amorphous InGaZnO4 of low density (4.75 g/cm³), O atom (bonded to 2 In and 1 Zn; 2.53 Å from the defect) at interstitial H (charge -1; as H on metal; nearest metals In at 1.9 Å, In at 2.1 Å, In at 2.8 Å, In at 2.8 Å and Zn at 2.9 Å)
functional: HSE06 on r2SCAN geometries
remark: such values missed their lab check; a learned potential made the glass; the structure isn't a minimum in HSE06; usually not the lowest form at this charge
¹⁷O C_Q: 5.43 MHz